rhombohedral WSc$_{2}$B$_{6}$ (10$\bar{1}$2) (space group R$\bar{3}$m, no. 166) / r²SCAN / surface energy γ: 3.12 J/m²
monoclinic Ge$_{5}$Te$_{6}$ (110) (space group Cc, no. 9) / r²SCAN / surface energy γ: 0.18 J/m²
karrooite (Ti$_{2}$MgO$_{5}$) (space group Cmcm, no. 63), (011) surface plane / r²SCAN / surface energy γ: 1.05 J/m²
pyrochlore La2Ti2O7 (space group Fd-3m), (110) surface / r²SCAN / surface energy γ: 1.38 J/m²
cubic Ga$_{3}$Ru$_{4}$Nb (110) (space group Im$\bar{3}$m, no. 229) / r²SCAN / surface energy γ: 2.14 J/m²
inverse spinel Al$_{2}$NiO$_{4}$ (001) (space group Imma, no. 74) / r²SCAN+U / surface energy γ: 1.71 J/m²
orthorhombic ScGe$_{3}$ (010) (space group Cmcm, no. 63) / r²SCAN / surface energy γ: 1.06 J/m²
trigonal Al$_{3}$Tc$_{3}$Hf$_{2}$Sc$_{4}$ (0001) (space group P$\bar{3}$m1, no. 164) / r²SCAN / surface energy γ: 1.71 J/m²
rhombohedral NiMg$_{3}$Si$_{2}$O$_{8}$ (01$\bar{1}$2) (space group R$\bar{3}$m, no. 166) / r²SCAN+U / surface energy γ: 1.69 J/m²
monoclinic ordered Sc$_{0.125}$Al$_{0.875}$N (010) (space group Cm, no. 8) / r²SCAN / surface energy γ: 3.23 J/m²
tetragonal Pd$_{2}$NiTi (212) (space group P4/mmm, no. 123), spin polarisation off / r²SCAN / surface energy γ: 2.08 J/m²
Na2PbCd3O6 (space group P3112), (11-24) surface / r²SCAN / surface energy γ: 0.70 J/m²
monoclinic ZnIr$_{5}$NiLi$_{3}$ (001) (space group Cm, no. 8), spin polarisation off / GGA-PBEsol / surface energy γ: 1.83 J/m²
hexagonal MgSe (10$\bar{1}$0) (space group P6$_{3}$/mmc, no. 194) / r²SCAN+rVV10 / surface energy γ: 0.70 J/m²
Ho2Pt (space group Pnma), (112) surface / r²SCAN / surface energy γ: 1.24 J/m²
tetragonal NiCo$_{7}$Fe$_{8}$ (110) (space group P4/mmm, no. 123) / r²SCAN / surface energy γ: 2.52 J/m²
monoclinic TaSbO$_{5}$ (111) (space group Cc, no. 9) / r²SCAN (remark: may be polar) / surface energy γ: 1.26 J/m²
Bi2GaAsTe6 (space group P3m1), (11-20) surface / r²SCAN+rVV10 / surface energy γ: 0.43 J/m²
tetragonal Sc$_{3}$C$_{4}$ (101) (space group I4/m, no. 87) / GGA-PBEsol / surface energy γ: 2.03 J/m²
tetragonal TaScO$_{4}$ (112) (space group I$\bar{4}$m2, no. 119) / r²SCAN / surface energy γ: 1.21 J/m²
tetragonal Al$_{4}$GeAs$_{2}$Se (102) (space group I$\bar{4}$, no. 82) / r²SCAN / surface energy γ: 0.80 J/m²
antifluorite Ir$_{2}$P (110) / r²SCAN / surface energy γ: 2.08 J/m²
FePtAl2 (space group P4/mmm), (211) surface / r²SCAN / surface energy γ: 1.82 J/m²
tetragonal Th$_{2}$KSi$_{6}$N$_{11}$ (110) (space group P4bm, no. 100) / r²SCAN / surface energy γ: 1.64 J/m²
chalcopyrite-type BeSiP$_{2}$ (101) / r²SCAN+rVV10 / surface energy γ: 1.44 J/m²
SnGe2O6 (space group C2/c), (11-1) surface / r²SCAN / surface energy γ: 0.91 J/m²
cubic Al$_{2}$Sr$_{3}$Si$_{3}$O$_{12}$ (100) (space group Ia$\bar{3}$d, no. 230) / r²SCAN (remark: may be polar) / surface energy γ: 1.92 J/m²
monoclinic AlAgSeS (20$\bar{1}$) (space group Cc, no. 9) / r²SCAN / surface energy γ: 0.49 J/m²
monoclinic ordered MnGe$_{0.5}$Si$_{0.5}$ (011) (space group P2$_{1}$, no. 4) / r²SCAN / surface energy γ: 1.30 J/m²
spinel Ni$_{2}$MgO$_{4}$ (100) / r²SCAN / surface energy γ: 1.14 J/m²
rhombohedral PtNiO$_{3}$ (01$\bar{1}$2) (space group R3c, no. 161) / r²SCAN (remark: may be polar) / surface energy γ: 1.48 J/m²
cubic PbPo (110) (space group Fm$\bar{3}$m, no. 225) / r²SCAN+rVV10 / surface energy γ: 0.41 J/m²